First-principles data

Compound & Symmetry & System & expt. & Method & Calculated smallest direct gap [eV] \\
\hline
kesterite Cu2ZnSnSe4 & I-4 & at 4.5 GPa & Cu2ZnSnSe4 (I-4) at ambient pressure: band gap 1.0 eV (direct) & GW (G0W0@r2SCAN) & 0.439 \\
Cd4Hg2S4TeSe & P1, triclinic & under biaxial strain of +3% in the (001) plane & - & SCAN & 0.331 \\